Calculated properties

compound & space group & theory & result \\
\hline
C$_7$H$_4$BrN & P2$_1$/c & r2SCAN+rVV10 & calculated bandgap energy 3.7 eV \\
TlSr$_2$Cu$_2$AmO$_7$ & Pmm2 & r2SCAN+U & energy above the convex hull 34 meV/atom; D$_{calc}$ 8.04 g/cm^3; ΔH$_f$ (incl. SOC) -2.066 eV atom⁻¹ \\
ZnMnTe2 & P-4m2 & r2SCAN+rVV10 & average electron effective mass 0.68 mₑ \\
Mg$_2$Ni$_2$In$_3$ & C2/m & r2SCAN meta-GGA & calculated bandgap energy 0.0 eV \\
Ag$_2$Au$_2$Ga & Cmcm & r2SCAN meta-GGA & reflectance at a wavelength of 450 nm 65 %; reflectance at a wavelength of 550 nm 75 %; reflectance at a wavelength of 633 nm 79 %; reflectance at a wavelength of 650 nm 80 % \\
orthorhombic BeSiN$_2$ & - & r2SCAN meta-GGA & single-crystal elastic constant C11 527 GPa; single-crystal elastic constant C12 125 GPa; single-crystal elastic constant C13 79.2 GPa; single-crystal elastic constant C22 490 GPa; single-crystal elastic constant C23 78.3 GPa; single-crystal elastic constant C33 542 GPa \\
Zr$_6$CuZn & Pm$\bar{3}$ & r2SCAN meta-GGA & unscreened Drude plasma frequency ħω_p 3.82 eV; lowest volume plasmon energy E$_p$ 16.20 eV; quasi-static Q$_{LSPR}$ (−ε$_1$/ε$_2$) at 633 nm 0.46; percentage of solar radiation absorbed by an opaque slab 32 %; fraction of daylight transmitted by a 10-nm-thick film 20 %; average imaginary part of the interband relative permittivity (800–2500 nm) 56 \\
Cs$_2$SrGeCl$_6$ & Fm$\bar{3}$m & r2SCAN+SOC & VB spin splitting 0.00 meV; valence-band spin-splitting strength α$_v$ 0.00 eV Å; SOC-induced conduction-band spin splitting 0.00 meV; spin-splitting parameter α of the conduction band 0.00 eV Å \\